DFT results

We ran r2SCAN on ordered Mg0.5Cd0.5Pd in Fm-3m and found that its average DOS within approximately ±0.2 eV of the Fermi level is 0.392 states/eV per atom, its average Fermi velocity is 8.524 10⁵ m/s, its ħω_p (directional average) is 7.432 eV and its orientation-averaged ρλ product is 8.767 10⁻¹⁶ Ω m².
We ran r2SCAN on S2Sc2Se in Immm (-1% uniaxial strain along [001]) and found that its cell volume per atom is 22.7 A^3/atom.
We ran AM05 on TiW2 in Fd-3m and found that its cell volume per atom is 16.7 A^3/atom.
We ran r2SCAN on GeS2 in I-42d (-2.4% uniaxial strain along [110]) and found that its E_strained − E_unstrained is 1.100 meV/atom and its longitudinal stress in uniaxial tension (+) or compression (−) is -0.509 GPa.